DFT results

With RPA+rSE@PBEsol//r2SCAN+rVV10, we obtain for NH3 adsorbed on an α-cristobalite SiO2(101) slab carrying 4.9 OCH3 per nm² (undissociated, 0.61 molecules/nm²) (remark: not checked against measurements; distant slab atoms move, so it may depend on the cell's size; at best metastable, as a reacted form is lower in r2SCAN+rVV10) an energy of adsorption, negative when adsorption is favorable of -0.29 eV. Calculations on HNMe2 adsorbed on Si(100)-(2×1), with one H on each dimer atom (undissociated, 0.85 molecules/nm²) with HSE06-D3//r2SCAN+rVV10 (remark: not checked against measurements) yield an energy of adsorption, negative when adsorption is favorable of -0.34 eV.